Computed values

formula  method  remark  result
Cu/1H-MoSe2 free-standing monolayer with a four-Se vacancy cluster made of two adjacent empty columns (one Cu atom)  RPBE on r2SCAN+rVV10 geometries  not checked against measurements; leaving the opening costs more  Eb for penetration through the sheet, from the landing site 1.33 eV
V adatom on free-standing monovacancy graphene (one C atom missing)  HSE06+rVV10 on r2SCAN+rVV10 geometries  not checked against measurements; leaving the opening costs more  Eb for penetration through the sheet, from the landing site 3.28 eV
individual Ga atom on a free-standing 1H-WSe2 membrane with a single-atom W vacancy  r2SCAN+rVV10  not checked against measurements; the atom falls into the opening, which then holds it; a hop in from further out wasn't calculated; leaving the opening costs more  top-to-bottom penetration barrier (Eb) from the as-landed adsorbed state 0.00 eV; Eb(bottom→top) through the sheet, referenced to the landing site 0.00 eV
single tantalum adatom on an unsupported perfect monolayer of h-BN  HSE06+rVV10 on r2SCAN+rVV10 geometries  not checked against measurements; assumes that the spin changes freely  Eb for penetration through the sheet, from the landing site 4.09 eV
one Y atom on free-standing pristine monolayer 1T-PtSe2  HSE06+rVV10 on r2SCAN+rVV10 geometries  not checked against measurements; may not be converged; a trap on the path costs more to leave  Eb for penetration through the sheet, from the landing site 1.06 eV
Ru adatom on free-standing monovacancy graphene (one C atom missing)  HSE06+rVV10 on r2SCAN+rVV10 geometries  not checked against measurements; leaving the opening costs more  Eb for penetration through the sheet, from the landing site 4.21 eV
single iron adatom on a suspended pristine graphene membrane  RPBE on r2SCAN+rVV10 geometries  not checked against measurements; assumes that the spin changes freely  Eb for penetration through the sheet, from the landing site 6.44 eV
single Cr atom on freestanding 1H-WSe2 monolayer with an Se divacancy formed by removing the top and bottom Se atoms of one column  rev-vdW-DF2 on r2SCAN+rVV10 geometries  not checked against measurements; the top is a crossing of two electronic states; assumes that the spin changes freely  Eb for penetration through the sheet, from the landing site 1.62 eV